Computed values

Within PBEsol, cubic Cu₂YMg (Fm3̄m, no. 225) is found to have a bulk modulus B0 of 77 GPa. Within PET-OMAD-S (machine-learned potential), InGaAsBi (I212121) is found to have a shear modulus (VRH average) of 19.33 GPa, a Hill-averaged Young's modulus of 50.81 GPa, an isotropic Poisson ratio (VRH) of 0.315, a polycrystalline P-wave velocity of 3.305 km/s, a transverse wave speed cT in a polycrystalline solid of 1.719 km/s and a Debye temperature ΘD from the average sound velocity of 184.9 K.